Calculated properties

We ran GGA-PBEsol on the (010) surface of marcasite FeTe2 (Pnnm) (15.4 Å film) (remark: doubtful) and found that its electronic density of states near the Fermi level (within about 0.2 eV) is 0.651 states/eV per atom.

When tetragonal CsO2 (100) (I4/mmm) (4.5 Å film) is calculated with optB86b-vdW (remark: doubtful: it includes the strain energy of another functional's geometry), the surface energy γ is 0.30 J/m^2.

When ordered In0.8Al0.2P0.4As0.6 (100) (C2) (4.7 Å film) is calculated with GGA-PBEsol, the work function is 4.30 eV.

We ran GGA-PBEsol on HfNbNO3 (100) (P2_1) (5.0 Å film) and found that its surface energy γ is 1.24 J/m^2.

We ran r²SCAN on V2H (I4_1/amd) and found that its cell parameter a is 5.853 Å and its c is 6.668 Å. When it is measured, a = 6.001, c = 6.619 Å (β1, tetragonal).

When neutral Vac_Mo (site 2 of 2) in SnMoS2Se2 (P3m1) (36-atom cell) is calculated with rSCAN, the electronic density of states near the Fermi level (within about 0.4 eV) is 0.309 states/eV per atom.

When the (10-10) surface of wurtzite ZnSe (P63mc) (3.5 Å film) is calculated with HSE06@PBE, the electron affinity χ is 3.12 eV. As measured, ZnSe (F-43m) has an electron affinity of 4.09 eV (approximate value).

We ran MACE-MPA-0 (machine-learned potential) on AuInTe2 (P3m1) (remark: without LO-TO splitting) and found that its highest phonon wavenumber at q = 0 (without LO–TO splitting) is 164 cm⁻¹.

When ordered Ge0.5Si0.5O2 (100) (Pmn2_1) (8.4 Å film) is calculated with HSE06@PBE, the calculated smallest direct gap is 2.992 eV.

When InGaSbBi (R3m) is calculated with PET-OMat-S (machine-learned potential), the lowest ω_opt(Γ) (< 0 if imaginary) is 23.98 cm⁻¹.

When PdSeS (010) (P2_1/c) (8.5 Å film) is calculated with GGA-PBEsol, the work function is 4.80 eV.

When InGaO3 (Cm) is calculated with RPBE, the calculated band gap E_g is 1.32 eV. In experiments on InGaO3 (β-Ga2O3 type, C2/m), the band gap is 3.3 eV (approximate).

When TiAl (11-20) (P-6m2) (10.1 Å film) is calculated with GGA-PBE, the mean nearest-neighbour (NN) spacing is 2.755 Å, the slab thickness between the outermost nuclei is 8.553 Å and the min. internuclear distance is 2.704 Å.

When Ru2RhPt (Pmm2) is calculated with GGA-PBEsol, the formation enthalpy is 0.06 eV atom⁻¹.

We ran LDA on ZrSiGeO6 (P2) and found that its effective mass of electrons is 0.77 mₑ.

We ran GGA-PBE on ZrNbN2 (11-20) (P-6m2) (9.2 Å film) and found that its surface energy γ is 2.29 J/m^2.

When ordered In0.5Ga0.5Sb (100) (Pmn2_1) (8.9 Å film) is calculated with PBE+D3, the calculated band gap E_g is 0.99 eV. In the lab, bulk In0.5Ga0.5Sb (alloy, F-43m) shows a band gap of 0.34 eV.

We ran GGA-PBE on AuPdSn2 (11-20) (P-3m1) (6.3 Å film) and found that its work function is 4.15 eV.

We ran GGA-PBE on ε-Au3In (100) (9.4 Å film) and found that its work function is 4.67 eV.

We ran rSCAN on a 2D slab of TaS2 and found that its electronic density of states near the Fermi level (within about 0.4 eV) is 0.430 states/eV per atom.

We ran rev-vdW-DF2 on neutral Bi_Te (site 2 of 7) in GeBi3SbTe7 (P3m1) (36-atom cell) (remark: doubtful) and found that its total spin moment m_s of the cell is 0.047 μB and its max. atomic spin moment m_s is 0.004 μB.

When Zr2PdZn (110) (P4/mmm) (9.5 Å film) is calculated with GGA-PBEsol, the electronic density of states near the Fermi level (within about 0.2 eV) is 1.234 states/eV per atom.

We ran PBE+D3 on Al3PAs2 (I-4m2) (remark: doubtful) and found that its effective mass of electrons is 0.33 mₑ.

We ran LDA on a 2D slab of RhAsI (P3m1) (1 layer) (remark: doubtful) and found that its work function is 4.71 eV.

When InBP2 (11-20) (R3m) (7.3 Å film) is calculated with GGA-PBE, the electron affinity χ is 4.40 eV.

We ran GGA-PBEsol on CoNiB (110) (Fmmm) (7.1 Å film) and found that its electronic density of states near the Fermi level (within about 0.2 eV) is 0.992 states/eV per atom, its spin polarization P close to the Fermi level is -42.22 % and its max. atomic spin moment m_s is 1.185 μB.

We ran GGA-PBEsol on ScHfAg2 (P4/mmm) and found that its calculated band gap E_g is 0.00 eV.

We ran GGA-PBEsol on the (11-20) surface of Cd2Mn3Te5 (R3m) (9.0 Å film) (remark: not the ground state) and found that its surface energy γ is 0.32 J/m^2.

We ran GGA-PBEsol on the (100) surface of LaFe2AsN (Cmcm) (5.8 Å film) (remark: doubtful) and found that its mean nearest-neighbour (NN) spacing is 2.032 Å, its slab thickness between the outermost nuclei is 3.933 Å and its min. internuclear distance is 1.700 Å.

When rock-salt MgSe (001) (8.2 Å film) is calculated with LDA (remark: doubtful: it includes the strain energy of another functional's geometry), the surface energy γ is 0.51 J/m^2.

When ScInGa2Al2N6 (Cm) is calculated with r²SCAN, the effective mass of electrons is 0.25 mₑ.

We ran PW91 on InAg (P4/mmm) and found that its calculated band gap E_g is 0.00 eV.